Simulation summary

formula & space group & system & method & remark & calculated band gap [eV] & measured \\
\hline
NiNbTa & Fmmm & - & HSE06 & - & 0.0 & - \\
kermesite (antimony oxysulfide) & - & ultrathin sheet, 2 ML & rev-vdW-DF2 & - & 1.5 & - \\
(010) BiBa2SbO6 surface & C2/m & 12.0 Å slab & BEEF-vdW & - & 1.8 & - \\
MoTa7 & - & (100)-cut slab, film thickness ~9 Å, {110}-oriented with respect to the parent cubic axes & HSE06 & - & 0.0 & - \\
BaSiF6 & R-3m & (11-20) surface, 10.8 Å film & LDA & - & 7.2 & - \\
HfNiAs2 & - & (001)-cut slab, approximately 13 Å thick, indexed in the unit cell of the ordered structure & PBEsol+DMFT & - & 0.0 & - \\
CdCN2 (cadmium cyanamide) & R-3m & (11-20)-oriented surface, 8.8 Å slab & r2SCAN & - & 2.5 & - \\
(001) Pd8NbTi2 surface & C2/m & 6.0 Å slab & PBEsol & - & 0.0 & - \\
(001) Pt4BaB4 surface & I4/m & 5.3 Å slab & HISS & - & 0.0 & - \\
(110) SnBeSb2 surface & I-42d & 19.2 Å slab & v2-sregTM & doubtful: the gap is so narrow that the bands may be crossed or inverted & 0.1 & - \\
CaCl2 & P42/mnm & (101) surface, 13.9 Å film & HSE06 & - & 6.4 & bulk CaCl2 (Pnnm): band gap 10.5 eV (single crystal, XPS and quantum yield) \\
IrCs4O4 & C2/m & - & WC & - & 0.3 & - \\
AlCu2Ba & - & (10-10)-cut slab, approximately 7 Å thick, indexed in the ordered unit cell, with Ag on the outermost Cu sites & HSE12s & - & 0.0 & - \\
PbLiCsSe2 & - & (001)-cut slab, approximately 10 Å thick, indexed in the ordered unit cell, with Tl on the outermost Cs sites & HSE06 & - & 1.6 & - \\
Rh2Zr2SbAs & P-4m2 & - & DD-r2SCANH & - & 1.5 & - \\
(10-10) Sc3As2S surface & P-3m1 & 16.3 Å slab & r2SCAN & - & 0.0 & - \\
BaSbAsO6 & P312 & (11-20) surface, 10.3 Å film & HSE06 & - & 4.4 & - \\
YMo2W2Cu3O12 & C2/m & - & HSE06 & - & 0.0 & - \\
NiPtSr2O6 & R-3 & - & HSE06 & - & 0.7 & - \\
(11-20) ZnCd4Se5 surface & R3m & 6.3 Å slab & optPBE-vdW & - & 1.4 & - \\
TiPd2Sn & - & (100) film, about 8 Å thick ({110} on the underlying tetragonal axes), with Pt for the outermost Pd & HISS & - & 0.0 & - \\
(010) GaSc5N6 surface & C2/m & 4.7 Å slab & HSE06 & - & 0.4 & - \\
SiC (silicon carbide) & R3m & ultrathin sheet, 1-layer-thick film & TASK & - & 3.4 & bulk SiC (6H): band gap 3.0 eV (approximate value) \\
ZnTa2O6 (zinc tantalate) & Imm2 & (100)-oriented surface, 11.3 Å slab & HISS & - & 5.9 & bulk ZnTa2O6 (Pbcn): band gap 4.36 eV \\
(100) SrBaSi surface & Pnma & 4.2 Å slab & HISS+SOC & - & 0.5 & - \\
In6Cu2CoNi6 & R-3 & - & SOGGA11 & - & 0.0 & - \\
(101) Al3Ni2Pd surface & P4/mmm & 8.3 Å slab & HSE06 & - & 0.0 & - \\
HNiOCl & R3m & (010) surface, 9.7 Å film & HISS & - & 5.1 & - \\
SrTiF6 & Fm-3m & (110) surface, 9.1 Å film & HISS & - & 6.3 & - \\
(100) PdRhLaSi2 surface & I-4m2 & 4.1 Å slab & HSE06 & - & 0.0 & - \\
(100) Pd8Mg surface & I4/mmm & 12.4 Å slab & HSE06 & - & 0.0 & - \\
ZrTi4Mn & C2/m & (110) surface, 7.8 Å film & HSE06 & - & 0.0 & - \\